Task: estimate the r²SCAN+rVV10 result for acetic acid adsorbed on α-cristobalite SiO2(101) with 4.9 single silanols per nm² (coverage 0.61 per nm², intact) (remark: this method missed its lab check).
Answer: adsorption energy (negative if bound) -0.91 eV